Crystal & Space group & System & Theory & Remark & Result & measured \\
\hline
MgZnO2 & Cmmm & (100) surface, 3.9 Å film & DFT (PBEsol) & - & calculated electronic band gap 0.0 eV & Mg0.5Zn0.5O (alloy): band gap 4.5 eV (film) \\
InAl$_{3}$B$_{2}$N$_{6}$ & P1 & oxygen replacing nitrogen (O$_\text{N}$) (site 4 of 6), 5.56% O doping & DFT (PBEsol) & - & calculated largest energy gap near the Fermi level 2.361 eV; calculated HOMO-LUMO gap 0.000 eV & - \\
Ga3P2Sb & P3m1 & (11-20) surface, 7.9 Å film & DFT-LDA & - & valence band maximum below the vacuum level 5.1 eV & - \\
MnCs$_{2}$S$_{2}$ & Ibam & - & PBEsol+U & - & largest local magnetic moment (spin contribution) 4.246 μ_B & - \\
TiZrBa$_{2}$O$_{6}$ & Fm$\bar{3}$m & chlorine replacing oxygen (Cl$_\text{O}$), site fraction 1/24 & SevenNet-0 (machine-learned potential) & - & substitution energy 2.7 eV & - \\
Ti$_{3}$WC$_{4}$ & R$\bar{3}$m & hafnium replacing titanium (Hf$_\text{Ti}$) (site 2 of 2), site fraction 1/12 & r2SCAN meta-GGA & - & unit cell dimension a 3.075 Å; unit-cell parameter c 30.23 Å; average of the 6 shortest interatomic distances from the doping site 2.226 Å; atomic volume change ΔΩ/Ω$_{0}$ 1.479 % & - \\
CdZn$_{3}$Mg$_{2}$O$_{6}$ & Cm & - & HSE06@PBE & - & calculated electronic band gap 2.7 eV & - \\
TiSiC$_{2}$ & P6$_{3}$mc & - & DFT (PBEsol) & - & compression modulus 186 GPa & - \\
ZnCdSSe(11$\bar{2}$0) surface & P3m1 & 6.2 Å thin film & PBE0@PBE & - & CBM depth below vacuum 3.4 eV & - \\
In2Al5 & C2/m & - & DFT-LDA & - & unit cell dimension a 8.942 Å; unit cell dimension b 2.964 Å; unit-cell parameter c 9.969 Å; density 4.600 g/cm3; average distance from each atom to its closest neighbor 2.778 Å; angle between the a and c axes of the conventional cell 95.14 deg & - \\
Pb$_{6}$S$_{3}$Se$_{2}$Te(100) surface & C2/m & 19.2 Å thin film & HSE06@PBE & - & CBM depth below vacuum 4.0 eV & - \\
ZnMnBr$_{4}$ & P2/m & - & rev-vdW-DF2 & - & atomic volume 26 A^3/atom & - \\
NbTaCN & Pm & zirconium replacing niobium (Zr$_\text{Nb}$) (site 3 of 3), site fraction 1/6 & DFT (PBEsol) & - & density of states N(E) averaged over approximately E$_{F}$ ± 0.4 eV 0.392 states/eV per atom & - \\
PdTiSi$_{2}$(010) surface & Pmc2$_{1}$ & 14.3 Å thin film & optB88-vdW & - & density of states N(E) averaged over approximately E$_{F}$ ± 0.2 eV 0.571 states/eV per atom & - \\
Co2Cu2Al & I4/mmm & (001) surface, 21.9 Å film & DFT (PBEsol) & doubtful: it includes the strain energy of another functional's geometry & surface energy σ 2.1 J m⁻² & - \\
ZrSiC$_{2}$(10$\bar{1}$0) surface & P6$_{3}$mc & 11.5 Å thin film & DFT (PBE) & doubtful: it includes the strain energy of another functional's geometry & surface energy σ 1.1 J m⁻² & - \\